First-principles data

calcium fluoride CaF$_2$ in Fm-3m, cubic, Ca-site Ni (NiCa), 1 in every 8 substituted; r2SCAN+rVV10; M$_{tot}$ per cell: 2 μ_B; highest spin magnetic moment among all atomic sites: 1.789 μ_B
cesium bismuth oxide Cs$_2$Bi$_2$O$_5$ in P1, triclinic, O-site N (NO) (site 5 of 5), 20% N doping; hybrid DFT (HSE06) (remark: doubtful); M$_{tot}$ per cell: 0.500 μ_B; highest spin magnetic moment among all atomic sites: 0.212 μ_B